First-principles data

Compound & Space group & Method & Result & measured \\
\hline
W$_3$Si$_4$ & I4/mmm & r2SCAN & volumetric mass density 11.46 g/cc; cohesion energy 6.35 eV atom⁻¹; density of states at the Fermi level 0.148 per eV per atom & - \\
TiCr2AlC2 & P63/mmc & r2SCAN & volumetric mass density 5.04 g/cc; energy above the convex hull of competing phases -12 meV/atom; cohesion energy 5.51 eV atom⁻¹; density of states at the Fermi level 0.37 per eV per atom & density 5.04 g/cm³ (ceramic) \\
GaNiSc$_2$ & Fm$\bar{3}$m & r2SCAN & volumetric mass density 5.26 g/cc; energy above the convex hull of competing phases 52 meV/atom; cohesion energy 4.44 eV atom⁻¹; density of states at the Fermi level 0.57 per eV per atom & - \\
RhGa$_2$CuS$_5$ & Pm & r2SCAN+rVV10 & volumetric mass density 4.62 g/cc; energy above the convex hull of competing phases 24 meV/atom; cohesion energy 4.19 eV atom⁻¹ & - \\